Computed values

According to LAK ΔSCF on r²SCAN geometries, an O atom (bonded to 3 Hf at 1.99 to 2.16 Å; 2.7 Å from the defect's centre; 4.4 Å into the monoclinic HfO2(010) from the electrode's outer plane) at H on O's site (1.7 Å into the monoclinic HfO2(010) from the electrode's outer plane) in a stack of m-HfO2(010) clad between Pt(111) electrode layers (remark: atoms' shifts narrowly missed their lab check; one small model of the interface; the oxide's binding energies are probably too high) has an O 1s BE (vs. EF, calibrated to one measured line) of 530.18 eV. At the HSE06 ΔSCF on r²SCAN+rVV10 geometries level, an O atom (in HO2; bonded to O, and to S of the surface) of reacted O3 (split into HO2 (with H from the slab, on S) and HOS (with SH from the slab, on Zn)) on zinc-blende ZnS(110), with one H2S for each top Zn, a third of them split into SH and H (coverage 0.82 per nm²) (remark: its lab check passed, but had no case like this; the surface is metastable, as it has a lower form; other products may be lower; less sure, as electrons probably drifted into a level that the hole pulls down) shows an EB(O 1s) (adsorbate-free surface E_vac = 0, calibrated to one experimental line) of 539.57 eV. According to HSE06 ΔSCF on r²SCAN+rVV10 geometries, an O atom (in O2; bonded to O, and to Si of the surface; accepting an H bond from N) of reacted O3 (split into H2NO (with NH2 from the slab, with no bond to the surface) and O2 (on Si)) on β-Si3N4(10-10) slab terminated by 4.5 NH2 and 4.5 NH per square nanometer of surface (surface coverage 0.76 nm⁻²) (remark: its lab check passed, but had no case like this; other products may be lower; less sure, as electrons probably drifted into a level that the hole pulls down) has an EB(O 1s) (adsorbate-free surface E_vac = 0, calibrated to one experimental line) of 536.82 eV. According to PBEsol ΔSCF on r²SCAN+rVV10 geometries, a surface O atom (bonded to 3 Ti; accepting an H bond from N; 0.1 Å below the adsorbate-free surface's top heavy atom) beside reacted HfCp(NMe2)3 (turned into C11H24HfN3 (with H from the slab, with no bond to the surface)) on O-terminated TiN(111) (1 ML of O on the sites of the next N layer, with H on one third of the O atoms) (surface coverage 0.62 nm⁻²) (remark: its lab check passed, but had no case like this; an idealized termination; other products may be lower; the hole is probably overscreened in this small cell) has an O 1s binding energy (referenced to the Fermi level, calibrated to one measured line) of 530.24 eV. At the HSE06 ΔSCF on r²SCAN+rVV10 geometries level, a surface O atom (bonded to H and Al, and to Si of the adsorbate; donating an H bond to O; 0.1 Å below the adsorbate-free surface's top heavy atom) beside reacted SiMe3Cl (split into C3H9Si (on O) and Cl (on Al)) on hydroxyl-covered α-Al2O3(0001) bearing 5.1 bridging and 5.1 terminal OH per nm² (surface coverage 0.73 nm⁻²) (remark: its lab check passed, but had no case like this; other products may be lower) shows an EB(O 1s) (adsorbate-free surface E_vac = 0, calibrated to one experimental line) of 539.34 eV and a ΔBE(O 1s) vs. the substrate peak of 2.85 eV. At the RPBE ΔSCF on r²SCAN+rVV10 geometries level, an O atom (bonded to 3 Ir of the surface) of the adsorbed product of the step RuO4 → RuO3* + O* on adsorbate-free Ir(111) (surface coverage 0.98 nm⁻²) (remark: its lab check passed, but had no case like this; the product may have lower forms) shows an O 1s binding energy (referenced to the Fermi level, calibrated to one measured line) of 530.23 eV. At the r²SCAN ΔSCF on r²SCAN+rVV10 geometries level, a surface O atom (bonded to 3 Zr, and to Hf of the adsorbate; 1.3 Å below the adsorbate-free surface's top heavy atom) beside the adsorbed product of the step O-H* + O-HfCl3* → (O)2HfCl2* + HCl (earlier: HfCl4 binds at O-H and loses Cl as HCl) on hydroxylated monoclinic ZrO2(-111) surface (4.5 bridging OH/nm²) (surface coverage 0.75 nm⁻²) (remark: its lab check passed, but had no case like this; the product may have lower forms) shows an EB(O 1s) (adsorbate-free surface E_vac = 0, calibrated to one experimental line) of 534.21 eV, a ΔBE(O 1s) vs. the substrate peak of -0.45 eV, an initial-state component of the O 1s binding energy shift with respect to the substrate line of -0.51 eV and a final-state (screening) contribution to the O 1s binding energy shift from the substrate line of 0.06 eV. According to HSE06 ΔSCF on r²SCAN+rVV10 geometries, a surface O atom (bonded to 4 La; 0.9 Å below the adsorbate-free surface's top heavy atom) beside reacted SiMe3Cl (split into C3H9Si (on O) and Cl (on La)) on bare hexagonal La2O3(0001) surface (surface coverage 0.83 nm⁻²) (remark: its lab check passed, but had no case like this; other products may be lower; a little less sure, as it converged slowly) has an EB(O 1s) (adsorbate-free surface E_vac = 0, calibrated to one experimental line) of 533.02 eV. At the PBEsol ΔSCF on r²SCAN+rVV10 geometries level, an O atom (bonded to W, and to Si of the surface) of intact adsorbed WOCl4 on clean CoSi2(111) surface with Si–Co–Si trilayer termination (surface coverage 0.91 nm⁻²) (remark: its lab check passed, but had no case like this; partly dissociated, with a bond stretched by over 18%; at best metastable, as a reacted form is lower) shows an O 1s binding energy (referenced to the Fermi level, calibrated to one measured line) of 531.00 eV. At the PBEsol ΔSCF on r²SCAN+rVV10 geometries level, a surface O atom (bonded to H and Hf, and to Ru of the adsorbate; accepting an H bond from O; level with the adsorbate-free surface's top heavy atom) beside intact adsorbed RuO4 on hydroxylated monoclinic HfO2(-111) slab carrying 2.3 terminal OH groups, 2.3 bridging OH groups and 2.3 H2O molecules per square nanometer of surface (surface coverage 0.76 nm⁻²) (remark: its lab check passed, but had no case like this; a bond of the surface opens) shows an EB(O 1s) (adsorbate-free surface E_vac = 0, calibrated to one experimental line) of 536.50 eV and a ΔBE(O 1s) vs. the substrate peak of 1.62 eV. According to r²SCAN ΔSCF on r²SCAN+rVV10 geometries, a surface O atom (bonded to Ga and Zn, and to Sn of the adsorbate; 0.7 Å below the adsorbate-free surface's top heavy atom) beside the adsorbed product of the step O-Sn(NMe2)3* + H2O → O-Sn(NMe2)2(OH)* + HNMe2 (earlier: Sn(NMe2)4 binds at O-H and loses NMe2 as HNMe2) on amorphous InGaZnO4 with 6.9 OH per nm² (coverage 0.86 per nm²) (remark: its lab check passed, but had no case like this; one small patch, and a learned potential made the glass; the surface is metastable, as it has a lower form; the product may have lower forms) has an EB(O 1s) (adsorbate-free surface E_vac = 0, calibrated to one experimental line) of 534.95 eV, a ΔBE(O 1s) vs. the substrate peak of 0.40 eV, an initial-state component of the O 1s binding energy shift with respect to the substrate line of 0.09 eV and a final-state (screening) contribution to the O 1s binding energy shift from the substrate line of 0.31 eV. At the HSE06 ΔSCF on r²SCAN+rVV10 geometries level, a surface O atom (bonded to 2 Ga, and to Ti of the adsorbate; 1.8 Å below the adsorbate-free surface's top heavy atom) beside the adsorbed product of the step O-H* + Ti(OiPr)4 → O-Ti(OiPr)3* + iPrOH on hydroxylated β-Ga2O3(010), with 5.8 terminal OH and 5.8 bridging OH per nm² (coverage 0.73 per nm²) (remark: its lab check passed, but had no case like this; the product may have lower forms) shows an EB(O 1s) (adsorbate-free surface E_vac = 0, calibrated to one experimental line) of 535.69 eV and a ΔBE(O 1s) vs. the substrate peak of -0.07 eV. According to PBEsol ΔSCF on r²SCAN geometries, an O atom (bonded to 2 Si at 1.64 to 1.76 Å and 1 Ti at 2.17 Å; 3.0 Å from the defect's centre; 2.1 Å into the amorphous SiO2 from the electrode's outer plane) at H on O's site (2.0 Å into the amorphous SiO2 from the electrode's outer plane) in a stack of amorphous SiO2 layer between (001)-oriented TiN electrodes with an additional 1.7 oxygen atoms per square nanometre (remark: atoms' shifts narrowly missed their lab check; one small model of the interface; the oxide's binding energies are probably too high) has an O 1s BE (vs. EF, calibrated to one measured line) of 532.65 eV. According to r²SCAN ΔSCF on r²SCAN+rVV10 geometries, a surface O atom (bonded to H and 2 Zn; donating an H bond to O; 0.2 Å above the adsorbate-free surface's top heavy atom) beside the adsorbed product of the step OH* + HCOOH → O2CH* + H2O on hydroxyl-covered wurtzite-type ZnO(0001) bearing 5.6 bridge-bonded OH groups per square nanometer (surface coverage 0.92 nm⁻²) (remark: the slab has an unscreened polarization field; the slab's own field lowers the top's lines by roughly 0.2 eV against the substrate's; the product may have lower forms) has an EB(O 1s) (adsorbate-free surface E_vac = 0, calibrated to one experimental line) of 533.91 eV, a ΔBE(O 1s) vs. the substrate peak of 0.64 eV and an initial-state component of the O 1s binding energy shift with respect to the substrate line of -0.38 eV. According to HSE06 ΔSCF on r²SCAN+rVV10 geometries, an O atom (in C2H6ClO3Si; bonded to O and Si) of the adsorbed product of the step O-SiMe2Cl* + O3 → O-SiMeCl(OOOMe)* (earlier: SiMe2Cl2 binds at O-H and loses Cl as HCl) on α-cristobalite SiO2(101) with 4.9 single silanols per nm² (coverage 0.61 per nm²) (remark: its lab check passed, but had no case like this; the product may have lower forms; less sure, as electrons probably drifted into a level that the hole pulls down) has an EB(O 1s) (adsorbate-free surface E_vac = 0, calibrated to one experimental line) of 538.95 eV and a ΔBE(O 1s) vs. the substrate peak of 1.00 eV. At the PBEsol ΔSCF on r²SCAN geometries level, an O atom (bonded to 1 Hf at 2.04 Å and 2 Zr at 2.15 to 2.16 Å; 3.3 Å from the defect's centre; 3.6 Å into the orthorhombic Hf0.5Zr0.5O2 from the electrode's outer plane that the polarization points towards) at an O vacancy (2.0 Å into the orthorhombic Hf0.5Zr0.5O2 from the electrode's outer plane that the polarization points towards) in a stack of Hf0.5Zr0.5O2 (orthorhombic) between two W(001) contacts (remark: atoms' shifts narrowly missed their lab check; one small model of the interface; the oxide's binding energies are probably too high) shows an O 1s BE (vs. EF, calibrated to one measured line) of 530.90 eV. According to HSE06 ΔSCF on r²SCAN+rVV10 geometries, an O atom (bonded to C, and to Si of the surface; accepting an H bond from O) of intact adsorbed MeCHO on amorphous Si2N2O (NH2: 1.7 nm⁻², OH: 3.4 nm⁻², NH: 3.4 nm⁻²) (surface coverage 0.85 nm⁻²) (remark: its lab check passed, but had no case like this; one small patch, and a learned potential made the glass; the surface is metastable, as it has a lower form; at best metastable, as a reacted form is lower) has an EB(O 1s) (adsorbate-free surface E_vac = 0, calibrated to one experimental line) of 537.01 eV and a ΔBE(O 1s) vs. the substrate peak of 0.69 eV. At the HSE06 ΔSCF on r²SCAN+rVV10 geometries level, an O atom (in C2H4O; bonded to C, and to Ti of the surface) of reacted MeCHO (turned into C2H5O2 (with OH from the slab, on Ti)) on hydroxyl-covered anatase TiO2(001) with a terminal OH density of 4.7 × 10¹⁴ cm⁻² (surface coverage 0.78 nm⁻²) (remark: the real surface's full reconstruction is left out; other products may be lower) shows an EB(O 1s) (adsorbate-free surface E_vac = 0, calibrated to one experimental line) of 536.53 eV and a ΔBE(O 1s) vs. the substrate peak of 0.78 eV. According to RPBE ΔSCF on r²SCAN+rVV10 geometries, an O atom (bonded to C and Si, and to Mo of the surface; one of 2 alike) of intact adsorbed (3-aminopropyl)triethoxysilane on adsorbate-free Mo(110) (surface coverage 0.65 nm⁻²) (remark: its lab check passed, but had no case like this) has an O 1s binding energy (referenced to the Fermi level, calibrated to one measured line) of 532.98 eV. According to PBEsol ΔSCF on r²SCAN+rVV10 geometries, an O atom (in C4H10AlO; bonded to C and Al, and to Ga of the surface) of reacted AlMe2(OiPr) (split into C4H10AlO (on Ga and N) and CH3 (on Ga)) on pristine GaN(10-10) (surface coverage 1.01 nm⁻²) (remark: its lab check passed, but had no case like this; other products may be lower) has an EB(O 1s) (adsorbate-free surface E_vac = 0, calibrated to one experimental line) of 537.09 eV. According to HSE06 ΔSCF on r²SCAN+rVV10 geometries, an O atom (bonded to H and C) of intact adsorbed acetic acid on bare diamond(100) with an (2×1) reconstruction of symmetric dimers (surface coverage 0.99 nm⁻²) (remark: a lower magnetic state wasn't used; at best metastable, as a reacted form is lower) has an EB(O 1s) (adsorbate-free surface E_vac = 0, calibrated to one experimental line) of 537.65 eV. At the HSE06 ΔSCF on r²SCAN+rVV10 geometries level, a surface O atom (bonded to H and Si, and to Ga of the adsorbate; donating an H bond to O; 0.1 Å below the adsorbate-free surface's top heavy atom) beside intact adsorbed GaCl3 on Si(100)-(2×1), with one OH and one H on each dimer, and every OH on the same side of the row (coverage 0.85 per nm²) (remark: its lab check passed, but had no case like this; the surface is metastable, as it has a lower form) shows an EB(O 1s) (adsorbate-free surface E_vac = 0, calibrated to one experimental line) of 537.57 eV. At the r²SCAN ΔSCF on r²SCAN+rVV10 geometries level, a surface O atom (bonded to 2 H and Al; donating an H bond to Cl, donating an H bond to O; level with the adsorbate-free surface's top heavy atom) beside intact adsorbed AlCl3 on AlN(10-10) slab with each top Al terminated by a single OH and each top N by a single H (surface coverage 1.08 nm⁻²) (remark: its lab check passed, but had no case like this; the surface is metastable, as it has a lower form; a bond of the surface opens) shows an EB(O 1s) (adsorbate-free surface E_vac = 0, calibrated to one experimental line) of 538.79 eV. At the HSE06 ΔSCF on r²SCAN+rVV10 geometries level, a surface O atom (bonded to 2 Ta, and to Ti of the adsorbate; 3.2 Å below the adsorbate-free surface's top heavy atom) beside the adsorbed product of the step O-H* + O-Ti(NMe2)3* → (O)2Ti(NMe2)2* + HNMe2 (earlier: Ti(NMe2)4 binds at O-H and loses NMe2 as HNMe2) on amorphous Ta2O5 with 4.7 OH per nm² (coverage 0.79 per nm²) (remark: its lab check passed, but had no case like this; one small patch, and a learned potential made the glass; the surface is metastable, as it has a lower form; the product may have lower forms) shows an EB(O 1s) (adsorbate-free surface E_vac = 0, calibrated to one experimental line) of 535.23 eV and a ΔBE(O 1s) vs. the substrate peak of -0.08 eV. At the PBEsol ΔSCF on r²SCAN+rVV10 geometries level, a surface O atom (bonded to H and Si, and to Al of the adsorbate; donating an H bond to O; 0.1 Å above the adsorbate-free surface's top heavy atom) beside intact adsorbed AlMe2(OiPr) on 4H-SiC(0001) with each outermost Si capped by one OH (surface coverage 1.02 nm⁻²) (remark: its lab check passed, but had no case like this; an idealized termination) shows an EB(O 1s) (adsorbate-free surface E_vac = 0, calibrated to one experimental line) of 537.48 eV. According to PBEsol ΔSCF on r²SCAN+rVV10 geometries, an O atom (bonded to N, and to Cu of the surface) of intact adsorbed N2O on adsorbate-free Cu(100) (surface coverage 0.99 nm⁻²) (remark: at best metastable, as a reacted form is lower) has an O 1s binding energy (referenced to the Fermi level, calibrated to one measured line) of 530.37 eV. At the PBEsol ΔSCF on r²SCAN+rVV10 geometries level, an O atom (in C2H6InO; bonded to C and In; accepting an H bond from O) of the adsorbed product of the step O-InMe2* + H2O2 → O-InMe(OMe)* + H2O (earlier: InMe3 binds at O-H and loses Me as CH4) on surface-hydroxylated bixbyite-structured In2O3(111) bearing 3.4 bridge-bonded OH per nm² (surface coverage 0.56 nm⁻²) (remark: its lab check passed, but had no case like this; the product may have lower forms) shows an EB(O 1s) (adsorbate-free surface E_vac = 0, calibrated to one experimental line) of 535.50 eV and a ΔBE(O 1s) vs. the substrate peak of 1.44 eV. At the r²SCAN ΔSCF on r²SCAN+rVV10 geometries level, a surface O atom (bonded to Cu, and to C and Al of the adsorbate; 1.1 Å above the adsorbate-free surface's top heavy atom) beside reacted AlMe2(OiPr) (split into C4H10AlO (on Cu and O) and CH3 (on O)) on pristine Cu2O(111) (surface coverage 0.81 nm⁻²) (remark: its lab check passed, but had no case like this; another termination may be more stable; the surface is metastable, as it has a lower form; includes a rearrangement of the slab; other products may be lower) shows an EB(O 1s) (adsorbate-free surface E_vac = 0, calibrated to one experimental line) of 537.10 eV, a ΔBE(O 1s) vs. the substrate peak of 1.37 eV, an initial-state component of the O 1s binding energy shift with respect to the substrate line of -0.23 eV and a final-state (screening) contribution to the O 1s binding energy shift from the substrate line of 1.60 eV. At the PBEsol ΔSCF on r²SCAN geometries level, an added O atom (bonded to 3 W at 2.06 to 2.17 Å and 1 Al at 2.17 Å; 1.4 Å outside the electrode's outer plane) at interstitial O (1.4 Å outside the electrode's outer plane) in a stack of W(110)/a-Al2O3/W(110) stack with 6.2 extra O atoms per nm² (remark: atoms' shifts narrowly missed their lab check; one small model of the interface; the stack has a lower, rebuilt form; the oxide's binding energies are probably too high) shows an O 1s BE (vs. EF, calibrated to one measured line) of 531.01 eV. At the LAK ΔSCF on r²SCAN geometries level, an O atom (bonded to 1 Al at 1.82 Å, 1 Hf at 2.05 Å and 1 W at 2.12 Å; bonded to the added Al; 1.3 Å outside the electrode's outer plane) at Al on W's site (in the electrode's outer plane) in a stack of W(110)/a-HfO2/W(110) stack with 6.2 extra O atoms per nm² (remark: atoms' shifts narrowly missed their lab check; one small model of the interface; the stack has a lower, rebuilt form; the oxide's binding energies are probably too high) shows an O 1s BE (vs. EF, calibrated to one measured line) of 530.46 eV. At the PBEsol ΔSCF on r²SCAN geometries level, an O atom (bonded to 2 Ti at 2.22 to 2.26 Å, 2 Hf at 2.26 Å and 1 La at 2.44 Å; bonded to the added La; 1.6 Å into the orthorhombic Hf0.5Zr0.5O2 from the electrode's outer plane that the polarization points towards) at La on Ti's site (0.3 Å outside the electrode's outer plane that the polarization points towards) in a stack of o-Hf0.5Zr0.5O2 layer with TiN(111) contacts on both sides and a surplus of 5.6 O atoms per nm² (remark: atoms' shifts narrowly missed their lab check; one small model of the interface; the oxide has a head-to-head domain wall; the oxide's binding energies are probably too high) shows an O 1s BE (vs. EF, calibrated to one measured line) of 531.19 eV. According to PBEsol ΔSCF on r²SCAN+rVV10 geometries, an O atom (in C12H9Co2O6; bonded to C; O-C 1.17 Å; one of 4 alike) of reacted dicobalt hexacarbonyl tert-butylacetylene (split into C12H9Co2O6 (on Pt) and H (on Pt)) on adsorbate-free Pt(111) (surface coverage 0.94 nm⁻²) (remark: its lab check passed, but had no case like this; other products may be lower) has an O 1s binding energy (referenced to the Fermi level, calibrated to one measured line) of 531.10 eV.